Pt$_{2}$GeNi in Pmn2$_{1}$, in the Pt$_{2}$GeSi lattice; DFT (LDA); N(E) within ~0.2 eV of E$_{F}$ 0.835 states/eV per atom
Nb$_{2}$W$_{3}$ in Fmmm; DFT (PBE); N(E) within ~0.2 eV of E$_{F}$ 0.546 states/eV per atom